Simulation summary

| formula | case | functional | result |
|---|---|---|---|
| gaseous NbF5⁺ | doublet, cation of: niobium pentafluoride | ωB97X-D3(BJ) | zero-point vibrational energy (ZPVE) 0.286 eV; lowest harmonic frequency 56 cm⁻¹; highest normal-mode frequency (harmonic) 830 cm⁻¹ |
| gaseous SiH3I⁻ | doublet, anion of: iodosilane | ωB97X-D3(BJ) | zero-point vibrational energy (ZPVE) 0.602 eV; lowest harmonic frequency 129 cm⁻¹; highest normal-mode frequency (harmonic) 2137 cm⁻¹ |
| gaseous ZrCl2(OMe) | name: dichloro(methoxo)zirconium | ωB97X-D3(BJ) | zero-point vibrational energy (ZPVE) 1.194 eV; highest normal-mode frequency (harmonic) 3132 cm⁻¹ |
| gaseous SiMeBr2⁺ | singlet, cation of: dibromo(methyl)silicon | ωB97X-D3(BJ) | zero-point vibrational energy (ZPVE) 1.080 eV; highest normal-mode frequency (harmonic) 3179 cm⁻¹ |
| gaseous ZrCpMe | name: (cyclopentadienyl)(methyl)zirconium | ωB97X-D3(BJ) | zero-point vibrational energy (ZPVE) 3.184 eV |
| gaseous SiH3(NsBu2)⁺ | doublet, cation of: (di-sec-butylamino)silane (DSBAS) | ωB97X-D3(BJ) | zero-point vibrational energy (ZPVE) 7.611 eV |
| gaseous HfCl2(OMe)⁻ | singlet, anion of: dichloro(methoxo)hafnium | ωB97X-D3(BJ) | zero-point vibrational energy (ZPVE) 1.160 eV; lowest harmonic frequency 31 cm⁻¹; highest normal-mode frequency (harmonic) 3058 cm⁻¹ |
| gaseous MoBr(CO)2⁻ | triplet, anion of: bromodicarbonylmolybdenum | ωB97X-D3(BJ) | zero-point vibrational energy (ZPVE) 0.454 eV; lowest harmonic frequency 43 cm⁻¹; highest normal-mode frequency (harmonic) 1957 cm⁻¹ |
| gaseous InHF2⁺ | doublet, rearranged, cation of: difluorohydridoindium | ωB97X-D3(BJ) | zero-point vibrational energy (ZPVE) 0.344 eV |
| gaseous SnH2I⁻ | singlet, anion of: dihydridoiodotin | ωB97X-D3(BJ) | zero-point vibrational energy (ZPVE) 0.326 eV |
| gaseous SnMeI3⁺ | doublet, cation of: triiodo(methyl)tin | ωB97X-D3(BJ) | zero-point vibrational energy (ZPVE) 1.051 eV; lowest harmonic frequency 46 cm⁻¹; highest normal-mode frequency (harmonic) 3208 cm⁻¹ |
| gaseous As(SiMe3)Cl2⁺ | doublet, cation of: dichloro(trimethylsilyl)arsine | ωB97X-D3(BJ) | zero-point vibrational energy (ZPVE) 3.128 eV |